First-principles data

According to DFT-PBEsol, a 2D slab of TaSe₂ has a work function of 5.44 eV.